Calculated properties

Q: What does GAM give for RuGa2 in I4/mmm?
A: The bulk modulus B is 166 GPa.

Task: estimate the SevenNet-l3i5 (machine-learned potential) result for ordered Zr0.5Ti2.5O in Imm2 (remark: doubtful: the cells may differ in a second way, such as a distortion that only some of them made, so their differences needn't come from the stated change).
Answer: G_VRH 46.11 GPa, E_VRH 121.6 GPa and highest phonon frequency at q = 0 for the cell used in the calculation 388.4 cm^-1

Task: estimate the DFT-r2SCAN result for Li2MgSnSe2Te2 in C2.
Answer: total (electronic + ionic) dielectric constant 8.1

As measured, unstrained Nb2O5 (phase not stated) has a density of 4.47 g/cm³.
Task: estimate the DFT-r2SCAN result for niobium(V) oxide in C2/m (+3% uniaxial strain parallel to [001]).
Answer: a 8.435 Å, lattice parameter b 6.726 Å, ρ_calc 3.561 g/cm3, average distance from each atom to its closest neighbor 1.853 Å, distance from niobium to the closest atom in its first coordination shell 1.816 Å and largest Nb–ligand distance in the first coordination shell 2.133 Å

Q: What does PET-OMat-S (machine-learned potential) give for YLuO3 in R32?
A: The C44 is 72.55 GPa, the ν (Hill average) is 0.298, the longitudinal acoustic velocity (polycrystalline average) is 5.686 km/s, the transverse sound velocity v_t of the polycrystalline aggregate is 3.052 km/s and the θ_D^el is 419.5 K.

Q: What does MACE-MPA-0 (machine-learned potential) give for YZr2N3 in I4/mmm?
A: The mean atomic volume is 13.0 Å³/atom.

Q: What does MS-PBEl give for La2Sc2Si2N in I4/mmm?
A: The ΔE_f is -1.07 eV per atom.

Task: estimate the BEEF-vdW result for Ca2PtBi3 in R32 (remark: doubtful: this method may have relaxed the cell to another structure than the given one).
Answer: mean atomic volume 32.5 Å³/atom

Q: What does revTPSS give for B2PSb in R3m ((11-20) biaxial strain, ε = +3%) (remark: doubtful: the gap is so narrow that the bands may be crossed or inverted)?
A: The computed min. direct gap is 1.133 eV.

Task: estimate the PET-MAD-S 1.6 (machine-learned potential) result for ordered Sn1.25Si0.75Pb in P3m1 (lattice parameters set to Sn5Ge4Si3 values) (remark: without LO-TO splitting).
Answer: highest phonon wavenumber at q = 0 (without LO–TO splitting) 393 cm^-1

Q: What does r2SCAN+D3(BJ) give for Ac2SeSBr2 in P-4m2 (+0.5% biaxial strain in the (001) plane)?
A: The computed min. direct gap is 3.627 eV.

Task: estimate the DFT-HSE06 result for Ca2AgInTe4 in I-42m.
Answer: computed band gap 2.10 eV

Q: What does OFR2 give for Sr3Au2Mg2P4 in P-3m1?
A: The ΔE_f is -1.02 eV per atom.

Q: What does SevenNet-0+D3(BJ) (machine-learned potential) give for Y4S3O4 in Amm2?
A: The lowest optical-branch frequency at the BZ center (negative for an imaginary mode) is 77.55 cm^-1.

Task: estimate the PET-OMat-S (machine-learned potential) result for Ni3Zn3Al in R-3m.
Answer: bulk modulus B 128 GPa

Task: estimate the DFT-r2SCAN result for ordered InP0.5Sb0.5 in R3m (P = 3 GPa).
Answer: near-Fermi-level density of states (DOS, window half-width ≈ 0.2 eV) 0.025 states/eV per atom

Q: What does DFT-HSE06 give for LiLaS2 in R3m?
A: The computed min. direct gap is 3.275 eV.

Task: estimate the DFT-HSE06 result for ScAl2Si in Cmcm.
Answer: near-Fermi-level density of states (DOS, window half-width ≈ 0.2 eV) 0.362 states/eV per atom

Task: estimate the DFT-PBEsol result for VRuAgAu in Pmmm.
Answer: mean atomic volume 14.9 Å³/atom

Task: estimate the DFT-PBEsol result for Ti2CuPd5 in I4/mmm ((001) biaxial strain, ε = -3.6%).
Answer: lowest optical-branch frequency at the BZ center (negative for an imaginary mode) 82.00 cm^-1

Q: What does PET-MAD-S 1.6 (machine-learned potential) give for SnGe5 in Imm2 ((010) biaxial strain, ε = +4.5%) (remark: without LO-TO splitting)?
A: The highest phonon wavenumber at q = 0 (without LO–TO splitting) is 264 cm^-1.

Task: estimate the DFT-r2SCAN result for ordered Sn0.25Si0.75 in P-6m2 (+1% uniaxial strain parallel to [0001]).
Answer: mean atomic volume 23.6 Å³/atom

Q: What does DFT (LDA) give for Hf3ZrS5Te3 in P3m1?
A: The near-Fermi-level density of states (DOS, window half-width ≈ 0.4 eV) is 0.283 states/eV per atom.

Q: What does WC give for TaPdGe in P-6m2 (remark: doubtful: the cell isn't fully relaxed)?
A: The near-Fermi-level density of states (DOS, window half-width ≈ 0.2 eV) is 0.676 states/eV per atom and the ⟨v_F⟩ is 4.320 10⁵ m/s.